When a sheet of Bi2Te3 (space group R-3m) (2 layers) is calculated with r²SCAN+rVV10, the me* is 0.10 m_0.
We ran GFN1-xTB (tight binding) on tetragonal AlGaAs₂ (space group P4/mmm) and found that its volume is 18 A^3/atom.
When the (001) surface of MoAlB MAB phase (space group Cmcm) (6.2 Å film) is calculated with vdW-DF, the DOS within ~0.2 eV of EF is 0.702 states/eV per atom.
When the (112̄0) face of trigonal BaSi₂ (space group P3̄m1) (6.1 Å slab) is calculated with PBE, the nearest-neighbor distance averaged over all atoms is 2.773 Å, the z_max − z_min of the slab's atomic positions is 4.848 Å and the shortest nearest-neighbor distance is 2.386 Å.
When a Pt_Pd center in orthorhombic PdAu₂In₃ (space group Cmmm) (substitution level 1/6) is calculated with PBEsol, the cell length a is 9.490 Å, the cell parameter along the b axis is 14.53 Å, the lattice constant c is 3.665 Å, the average distance from the dopant site to its 9 nearest neighbors is 2.849 Å and the relative change in volume per atom is 0.077 %.
When the (110) surface of W3Mo2 (space group C2/m) (8.4 Å film) is calculated with PBE, the work function φ is 4.2 eV.
When the (11-20) surface of Li3LaPSb (space group P3m1) (8.9 Å film) is calculated with PBE, the electron affinity is 3.0 eV.
When orthorhombic Ba₂SnAs₂ (space group Cmc2₁) is calculated with PBEsol, the bulk modulus is 36 GPa.
We ran PBEsol on an isolated sheet of CrBr₃ and found that its cell length a is 6.293 Å, its nearest-neighbor distance averaged over all atoms is 2.479 Å, its height difference Δz between the highest and lowest atoms is 2.838 Å and its average nearest-neighbor distance around Br (CN = 2) is 2.479 Å.
We ran r²SCAN on the (101) face of tetragonal PtS (space group P4₂/mmc) (18.3 Å slab) and found that its calculated Eg (direct) is 0.615 eV. In the lab, bulk PtS (P42/mmc) shows a band gap of 0.64 eV (thermal gap).
When rhombohedral WSSe (space group R3m) is calculated with PET-OMAD-S+D3(BJ) (machine-learned potential), the formation energy per atom is -0.8 eV/atom.
When a v_O⁰ center (4-fold site) in rhombohedral Al₃InO₆ (space group R3) (simulation box of 40 atoms) is calculated with r²SCAN, the mean radial displacement of the defect's first coordination shell (positive outward) is -0.053 Å and the greatest distance moved by any host atom is 0.515 Å.